| Compound | System | Method | Remark | Most stable defect charge state with the Fermi energy at the valence-band maximum of Al₀.₂₅Ga₀.₇₅N [e] | Stable defect charge state at EF = EC of Al₀.₂₅Ga₀.₇₅N [e] |
|---|---|---|---|---|---|
| H_i near the Al₂O₃/Al₀.₂₅Ga₀.₇₅N(0001) interface | 4.6 Å into the Al0.25Ga0.75N from interface 1, the Ga face, (0001), of Al0.25Ga0.75N against Al2O3, bonded to 1 N at charge +1, bonded to 1 Al + 2 Ga at charge -1 | HISS | one site in one model; shallow levels aren't counted; its depth differs with its charge | 1 | -1 |